DFT results

Within r2SCAN, Pt substituting for Pd in V7Pd in I4/mmm (1 in 4) is found to have a substitution energy of -1.41 eV.

Cs$_{3}$O$_{4}$Ta in No. 121 was studied in PBEsol, where its hole mass (harmonic mean over directions) equals 2.315 m_e, its shear modulus (Hill average) equals 7.12 GPa, its Young's modulus (Hill average) equals 19.73 GPa, its elastic constant C11 equals 38.30 GPa and its elastic constant C12 equals 22.78 GPa.